DFT results

We ran SOGGA11 on Se_Sb in Ga4NP2Sb (Pmm2, #25) (1 in 4) and found that its density of states within about 0.4 eV of the Fermi energy is 0.163 states/eV per atom.